DFT results

Crystal & Space group & Theory & RPA energy with respect to decomposition products [meV atom⁻¹] \\
\hline
Hf3ScN4 & Pm-3m, no. 221 & the RPA on the rivals' mixture (on r2SCAN's orbitals) & 9 \\